First-principles data

Q: What does PBEsol give for MgY2Ni [P4/mmm]?
A: The bulk modulus B is 56 GPa.